1. Mg4InSb(11-20) surface (R-3m, no. 166), 9.5 Å thick: PBEsol (remark: doubtful) density of states within about 0.2 eV of the Fermi level 0.135 states/eV per atom
2. SrPd2As2 (P4/nmm, no. 129): PBE density of states within about 0.2 eV of the Fermi level 0.527 states/eV per atom
3. Al4As3P (P-43m, no. 215): PET-OMAD-S (machine-learned potential) formation energy -0.46 eV per atom
4. LaLuO3, (11-20) film, about 8 Å thick (on the ordered crystal's own axes), with Y for the outermost La: PBE0@PBE ionization energy 6.12 eV
5. BaSrHf2O6 (I-42m, no. 121): PBE lattice constant a 5.862 Å, lattice constant c 8.376 Å, density 7.823 g/cm³, mean distance to the nearest neighbour 2.225 Å, mean distance from Hf to its 6 nearest neighbours 2.094 Å
6. AlN, (11-20) slab, around 8 angstroms thick, outermost aluminum swapped out for indium: PBEsol electron affinity 4.11 eV
7. LiAgGa2Te4 (I-4, no. 82): PBEsol formation energy -0.41 eV per atom
8. Ga2Al2BiAs3 (Fmm2, no. 42): PBEsol mean distance from As to its 4 nearest neighbours 2.484 Å